First-principles data

Crystal  Symmetry  Case  Method  Remark  Result
(0001) surface of β-Si3N4 with OH and NH coverages of 6.0 and 6.0 nm⁻²  -  surface O atom (bonded to Si, and to B of the adsorbate; accepting 2 H bonds from N; 0.1 Å below the adsorbate-free surface's top heavy atom) beside intact adsorbed BCl3, surface coverage 0.67 nm⁻²  HSE06 ΔSCF on r2SCAN+rVV10 geometries  its lab check passed, but had no case like this; the surface is metastable, as it has a lower form; a bond of the surface opens  core-level O 1s binding energy (from the vacuum level of the adsorbate-free surface, calibrated to one measured line) 537.23 eV
polar orthorhombic (Pca21) ZrO2 with Si on 3.12% of the cation sites and Ti on 3.12% of the cation sites  -  stress-free, one quasi-random Zr30SiTiO64 cell  DFT-HSE06  not checked against measurements; the polar phase is strongly distorted  Hill bulk modulus 189 GPa; Hill shear modulus 76 GPa
BN  F-43m  (H_i + C_N) complex, charge 0, Cs symmetry, local vibrational mode: the 2nd highest of 2, a bend or wag of H across its bond to C  DFT-r2SCAN  -  isotope shift of the harmonic wavenumber (D in place of the defect's H) -381.4 cm-1; harmonic H/D wavenumber ratio (D in place of the defect's H) 1.276; isotope shift of the harmonic wavenumber (¹³C in place of ¹²C at the defect's C) -2.7 cm-1
hydroxylated monoclinic HfO2 (001) facet with 7.6 μ-OH groups per nm²  -  C atom (bonded to 3 H and N; one of 8 alike) of intact adsorbed Hf(NMe2)4, surface coverage 0.95 nm⁻²  r2SCAN ΔSCF on r2SCAN+rVV10 geometries  its lab check passed, but had no case like this; at best metastable, as a reacted form is lower  core-level C 1s binding energy (from the vacuum level of the adsorbate-free surface, calibrated to one measured line) 290.36 eV
homogeneous gas-phase addition reaction MoO2(acac)2 + HI → MoO(acac)2(OH)I  -  acac: acetylacetonate  transition-state theory with Eckart tunneling on r2SCAN-D4//ωB97X-D3(BJ)  not checked against measurements; may be far slower at low pressure  log10 of the rate constant in cm³ molecule⁻¹ s⁻¹ (100 °C, high-pressure limit) -19.4; log10 of the rate constant in cm³ molecule⁻¹ s⁻¹ (200 °C, high-pressure limit) -18.3; log10 of the rate constant in cm³ molecule⁻¹ s⁻¹ (300 °C, high-pressure limit) -17.6; log10 of the rate constant in cm³ molecule⁻¹ s⁻¹ (400 °C, high-pressure limit) -17.1
amorphous InZnO_x (In/Zn = 1/1)  -  In atom (bonded to 5 O at 2.10 to 2.30 Å), no defects, quench #7  DFT-r2SCAN  such values missed their lab check, which had only other elements; a learned potential made the glass; the sign means little, as η is near 1  quadrupole coupling C_Q of ¹¹⁵In 177 MHz; field-gradient asymmetry η 0.92
the gas-phase protolysis MoH2Cl3 + H2 → MoH3Cl2 + HCl  -  -  CCSD(T)//ωB97X-D3(BJ)  the same calculation in ωB97M-V missed its lab check on transition metals' reaction enthalpies  reaction enthalpy at 298 K 88.4 kJ/mol
WS2  P63/mmc  2H polytype, in tension along [0001], other stresses relaxed  rev-vdW-DF2  -  true tensile stress (at 10% tensile strain) 1.83 GPa; true tensile stress (at 12.5% tensile strain) 1.82 GPa; true tensile stress (at 15% tensile strain) 1.72 GPa
missing Si atom close to the HfO2/Si(001) heterointerface  -  1.6 Å into the Si from interface 2, the lower (001) face of Si against HfO2, at a site bonded to 4 Si  HISS  one site in one model; a nearby site is lower; a lower state of another sort isn't counted; the defect moves or rebonds away from this site; includes a wider rearrangement of the stack; not converged with the cell's size; the same calculation in HSE06 missed its lab check  effective correlation energy U (charge +1) 1.42 eV
wurtzite-structure ZnO with 25% of its cation sites occupied by Cd  -  (0001) film, 0% epitaxial strain, one Zn36Cd12O48 SQS supercell  DFT-PBEsol  not checked against measurements; the gap is narrow, which makes responses unsure  static permittivity perpendicular to c (at fixed strain) 12.02; static permittivity along c (at fixed strain) 12.63
Al2SbAs  P-4m2  Ni_i, alloy with an ordered atomic arrangement  r2SCAN+rVV10 with HSE06 band edges  a lower state may be missing; a charge may not be stable  highest stable charge 2 e
SiBr2Cl2* scission to SiBr2Cl* + Cl* on Si-terminated ZrSi2 (021) (axis convention c < a < b)  -  -  r2SCAN+rVV10//rev-vdW-DF2  the same calculation in rev-vdW-DF2 missed its lab check; DFT didn't follow the whole path  activation barrier from the adsorbed reactant 0.25 eV; energy of the transition state relative to the gas-phase reactant -0.20 eV
gaseous SnF2(OH)2  -  name: difluorodihydroxotin  binary-encounter-Bethe (BEB) theory on G0W0 levels//ωB97X-D3(BJ)  not checked against measurements  total electron-impact ionization cross section at 200 eV 8.06 Å²; total electron-impact ionization cross section at 500 eV 5.13 Å²; total electron-impact ionization cross section at 1000 eV 3.22 Å²
hydroxylated hexagonal La2O3(0001) with a surface OH concentration of 10.0 × 10¹⁴ cm⁻²  -  reaction O-H* + Zr(NEtMe)4 → O-Zr(NEtMe)3* + HNEtMe (first ligand exchange), slab model with a 1.20 nm² lateral cell  rev-vdW-DF2//r2SCAN+rVV10  not checked against measurements; includes a rearrangement after desorption  desorption energy of the gaseous product -0.28 eV
ligand redistribution SiBr4(g) + SiH2I2(g) → SiBr3I(g) + SiH2BrI(g)  -  -  PW6B95-D3(BJ)//ωB97X-D3(BJ)  not checked against measurements  reaction enthalpy at 298 K 0.8 kJ/mol
hydroxyl-terminated wurtzite ZnO(0001) with bridging OH at a surface density of 5.6 nm⁻²  -  Sn atom (in C8H21N2Sn; bonded to 2 N and C, and to 2 O of the surface) of the adsorbed product of the step O-H* + Sn(tBu)(NMe2)3 → O-Sn(tBu)(NMe2)2* + HNMe2, surface coverage 0.92 nm⁻²  PBEsol ΔSCF on r2SCAN+rVV10 geometries  not checked against measurements; the slab has an unscreened polarization field; the product may have lower forms  core-level Sn 3d5/2 binding-energy shift (relative to Sn bonded to 3 N and C in gaseous Sn(tBu)(NMe2)3) -2.02 eV
SiH3SiH2SiH2 adsorbate on Ni/Si-terminated NiSi(111) with a preadsorbed dmap density of 1.9 nm⁻²  -  1.54 nm² cell, dmap: 1-dimethylamino-2-propoxide  r2SCAN+rVV10//rev-vdW-DF2  the same calculation in rev-vdW-DF2 missed its lab check on clean surfaces; the layer has a lower arrangement that the search missed  formation energy (against SiH4(g) and H2(g)) -0.89 eV
amorphous InGaZnO_x (In/Ga/Zn molar ratio 2/1/3)  -  H atom (neighbours Zn at 1.75 Å (which has 3 O), In at 2.12 Å (5 O), Zn at 2.15 Å (4 O); nearest O at 2.75 and 2.92 Å) at an O vacancy holding one H (charge -1; as H on metal; the missing O was bonded to 1 In and 3 Zn; nearest metals Zn at 2.0 Å, Zn at 2.2 Å, In at 2.2 Å, Zn at 2.4 Å and Zn at 3.2 Å)  HSE06 on r2SCAN geometries  such values missed their lab check, which had only other elements; a learned potential made the glass; it may ionize in a larger cell; metals trap two of the electrons, and in HSE06 such forms are almost never as stable as charge +1  quadrupole coupling C_Q of ²H 0.035 MHz; field-gradient asymmetry η 0.71
amorphous GaZnO_x (Ga/Zn = 5/1)  -  O atom (of those within 4 Å) whose 1s level changes most at an O vacancy holding two H (charge 0)  LAK on r2SCAN geometries  such values missed their lab check; a learned potential made the glass; some sites include a lasting rearrangement of the glass  size of the quadrupole coupling C_Q of ¹⁷O (mean over 8 sites) 5.17 MHz; size of the quadrupole coupling C_Q of ¹⁷O (lowest of 8 sites) 3.83 MHz; size of the quadrupole coupling C_Q of ¹⁷O (highest of 8 sites) 6.76 MHz; scatter (1σ) of the size of the quadrupole coupling C_Q of ¹⁷O (over 8 sites) 0.83 MHz
gaseous CrO2(OEt)2  -  name: diethoxodioxochromium  B2GP-PLYP-D3(BJ)//ωB97X-D3(BJ)  not checked against measurements; the double hybrid and the other functionals disagree  vertical electron affinity 0.37 eV
germanium at the Σ13 (510)[001] symmetric tilt boundary of body-centered cubic Mo  -  Mo substitutional site, 2.2 Å off the boundary plane, 1 solute/0.76 nm²  DFT-r2SCAN  this method missed its lab check  segregation energy from a substitutional site in bulk Mo (negative if bound) -0.56 eV
Si dangling bond (backed by three C) with added NH2 near the interface of nitrided SiO2 on the polar faces of 4H-SiC  -  0.7 Å into the 4H-SiC from interface 1 (4H-SiC Si face (0001), SiO2 nitrided)  DFT-HSE06  one site in one model; a metastable level; a lower structure may be missing; the passivant also bonds to other atoms; its rebonding leaves an atom further out short of a bond; its depth differs with its charge; this method missed its lab check  transition level above valence band of 4H-SiC (+2/+1) 1.64 eV
InGaZnO4  P2/m  Hf on In's site next to Zn on Ga's site, Ga and Zn ordered in rows, charge +1, spin 1/2, on the In site with 6 O at a mean 2.19 Å, about Cs symmetry, nucleus: O with 3 Zn at 1.97 to 1.98 Å and 1 Ga at 1.99 Å, 2.65 Å from the atom with the most spin  DD-PBE0 on HSE06 geometries  -  isotropic ¹⁷O hyperfine coupling a -8.09 MHz; axial ¹⁷O hyperfine coupling b (A∥ = a + 2b) -10.6 MHz; quadrupole coupling eQVzz/h of ¹⁷O -1.46 MHz; net spin on the atom (in its Voronoi cell) 0.058 electrons
bare InAs(110)  -  band of the Hf-Cl stretch of Cl bonded to Hf (the lower in wavenumber of 2 such; one mode per cell) at the reacting site after the step HfCl4 → HfCl3* + Cl*, 1.6 nm² cell  DFT-PBEsol  not checked against measurements; the product may have lower forms  infrared intensity (per cell, field normal to the surface) 0.0 km/mol